Calculated properties

crystal & space group & system & functional & remark & result \\
\hline
non-crystalline In-Ga oxide of metal composition In:Ga = 1:5 & - & Ga atom (bonded to 4 O and 1 H; to 4 O without the defect; 1.79 Å from the defect) at an O vacancy holding one H (charge -1; as H on metal; the missing O was bonded to 3 Ga; nearest metals Ga at 1.8 Å, Ga at 1.8 Å, Ga at 2.6 Å, Ga at 3.4 Å and Ga at 3.5 Å) & r²SCAN & not checked against measurements; a learned potential made the glass; metals trap two of the electrons, and in HSE06 such forms are almost never as stable as charge +1; includes a lasting rearrangement of the glass; without the cell's charged background, about 0.2 eV higher per unit of positive charge; with the core hole its sign may differ & initial-state Ga 1s binding energy relative to the average for gallium in the defect-free film 0.52 eV; ΔE_B(Ga 1s, initial state) with respect to the same site in the defect-free cell 0.04 eV \\
β-Si3N4(0001) with 6.0 NH2 and 6.0 NH per nm² & - & band of the symmetric C-H stretch of CH3 bonded to C (one mode per cell) at the reacting site after the step N-Hf(NH2)(NEtMe)2* + NH3 → N-Hf(NH2)2(NEtMe)* + HNEtMe (earlier: Hf(NEtMe)4 binds at N-H and loses NEtMe as HNEtMe, then NH3 replaces the grafted group's NEtMe with NH2, releasing HNEtMe), 1.5 nm² cell & rev-vdW-DF2 & not checked against measurements; the product may have lower forms & IR band intensity per simulation cell (electric field along the surface normal) 0.2 km/mol \\
shorted metal-ferroelectric-metal structure of Pca2_1 Hf0.5Zr0.5O2(001) with W(110) as top and bottom electrodes & - & 8 cation planes thick, ordered alloy, bcc W strained to fit the film, abrupt single-domain model, polarization counted from cubic fluorite, polarized from bottom to top, with one added O atom between cation planes 4 and 5 from the bottom, one per 79 Å², neutral cell, planes counted from the interface that the polarization points away from & r2SCAN+rVV10 & not checked against measurements & plane-resolved DOS at E = E_F in cation plane no. 1 0.10 per eV per cation; plane-resolved DOS at E = E_F in cation plane no. 2 0.0052 per eV per cation; plane-resolved DOS at E = E_F in cation plane no. 3 0.00028 per eV per cation; plane-resolved DOS at E = E_F in cation plane no. 4 2.2e-05 per eV per cation; plane-resolved DOS at E = E_F in cation plane no. 5 5.5e-05 per eV per cation; plane-resolved DOS at E = E_F in cation plane no. 6 0.00064 per eV per cation \\
reaction Rh(Me-amd)(CO)2* → Rh(Me-amd)(CO)* + CO* on Rh(111) precovered with 5.7 NH per nm² & - & 1.57 nm² cell, Me-amd: N,N'-dimethylacetamidinate & rev-vdW-DF2 & this method missed its lab check on clean surfaces' barriers & activation energy (E_a) relative to the adsorbed reactant state 0.26 eV; apparent activation barrier, referenced to the gas-phase reactant -2.10 eV; transition-state energy relative to that on the clean surface, both referenced to the gas phase 1.27 eV \\
zinc-blende GaAs & F-43m & N on As's site next to a vacancy of Ga, charge -1, C3v symmetry, local vibrational mode: the 2nd highest of 2 & PBEsol at r2SCAN's lattice & the ground state's spin is unsure; the cell may be too small & harmonic wavenumber for a supercell of 64 lattice sites with single-k-point sampling 295 1/cm \\
reaction Ni(Me-amd)* + H* → Ni* + HMe-amd* on Al-terminated NiAl(100) & - & HMe-amd: N,N'-dimethylacetamidine, Me-amd: N,N'-dimethylacetamidinate & optB88-vdW//rev-vdW-DF2 & this method puts whole depositions too far uphill & surface reaction energy ΔE, each adsorbate in its own cell 0.11 eV \\
non-crystalline Ga-Zn oxide of metal composition Ga:Zn = 2:1 & - & Ga atom (bonded to 4 O; 3.37 Å from the defect) at interstitial H (charge +1; as a hydroxyl; nearest metals Ga at 2.4 Å, Ga at 2.6 Å, Zn at 2.6 Å, Ga at 2.6 Å and Zn at 3.2 Å) & r²SCAN & not checked against measurements; a learned potential made the glass; without the cell's charged background, about 0.2 eV higher per unit of positive charge; with the core hole its sign may differ & initial-state Ga 1s binding energy relative to the average for gallium in the defect-free film 0.20 eV; ΔE_B(Ga 1s, initial state) with respect to the same site in the defect-free cell 0.01 eV \\
a-Si2N2O & - & reaction Si-O + CH3OH → Si-OCH3 + H-O of one molecule with one Si-O bond, at one 1.61 Å bond picked as typical, with the attacked Si bonded to 3 O and 1 N, and the leaving O to 2 Si at an angle of 114° to the bond & rev-vdW-DF2 on r2SCAN+rVV10 geometries & the same calculation in r2SCAN+rVV10 missed its lab check on reaction energies; a learned potential made the glass; the attacked bond doesn't fully break & reaction energy relative to the gas-phase molecule and the pristine glass (negative = exothermic) 2.34 eV \\
HNMe2 adsorbed on bare rutile GeO2(110) & - & coverage 0.93 per nm², intact & r2SCAN+rVV10 & depends on the slab's thickness & adsorbate binding energy E_b (more negative = stronger binding) -2.38 eV \\
Ni grown by thermal ALD on Ni(111) from Ni(dmap)2/(CH3)2NNH2 & - & doses: 10 Pa for 2 s then 100 Pa for 10 s, with 5 s purges, dmap: 1-dimethylamino-2-propoxide & a mean-field microkinetic model on rev-vdW-DF2 (worse than guessing on published processes) & this model missed its lab check; may miss an oxide, with no Hubbard U; the model has no sink for the precursor's carbon, so any that stays limits growth; no growth of Ni, with solid C favoured; that may be false, as this functional puts deposition too far uphill; the precursor alone deposits more if its residues can form a compound & net growth per cycle of nickel at a deposition temperature of 200 °C 0.00 atoms/nm² \\
WCl5 on clean Ta(110) & - & coverage 0.81 per nm², intact & r2SCAN+rVV10 & this method missed its lab check; at best metastable, as a reacted form is lower in r2SCAN+rVV10 & adsorbate binding energy E_b (more negative = stronger binding) -7.94 eV \\
adsorbate-free Pt(111) & - & reaction MoOCl4 → MoOCl3* + Cl* (dissociative adsorption), 1.07 nm² cell & RPBE//r2SCAN+rVV10 & not checked against measurements; its electronic state is in doubt; the path was followed in a higher electronic state & reaction energy with the separated reactants as the zero of energy, to the product -0.34 eV \\